Calculated properties

In knocked out of GaP at −1.5% strain
functional: VASP (LDA)
minimum kinetic energy an atom needs to be displaced from its lattice site: 13.8 eV
threshold electron energy for displacement: 488 keV
formation energy of the Frenkel defect: 5.90 eV
defect-pair relaxation volume: -6.21 Å3